First-principles data

crystal; case; method; remark; result
Ni(CH3N(CH3)CH2CHN(CH3)CH3) bound to the mixed Al–Ni termination of NiAl(110); -; rev-vdW-DF2; -; C-C bond length within the adsorbate 1.51 Å
Ru(Me-amd)2(CO)2 adsorbed on Ru(0001) precovered with 10.1 H per nm²; 1.59 nm² cell, Me-amd: N,N'-dimethylacetamidinate; rev-vdW-DF2; the search may have missed a lower arrangement of the layer; "C-C bond length within the adsorbate 1.50 Å; longest Ru-C bond length within the adsorbate 2.04 Å; C-O bond length within the adsorbate 1.26 Å"
CH3CH(CH3)CH3* on Hf/N-terminated HfN(100); -; rev-vdW-DF2; the program warned about an electronic state; C-C bond length within the adsorbate 1.53 Å
Al(C2H5)Br surface species on an Al3Ti(110) slab with aluminum termination; -; rev-vdW-DF2; -; C-C bond length within the adsorbate 1.54 Å
AlH2[CH3C(NCH3)2] adsorbed on Al/Co-terminated CoAl(110); Me-amd: N,N'-dimethylacetamidinate; rev-vdW-DF2; -; "C-C bond length within the adsorbate 1.50 Å; Al-H bond length within the adsorbate 1.95 Å"
BH2OCH(CH2N(CH3)2)(CH3) on Ni(111); -; rev-vdW-DF2; -; "C-C bond length within the adsorbate 1.52 Å; C-N bond length within the adsorbate 1.49 Å"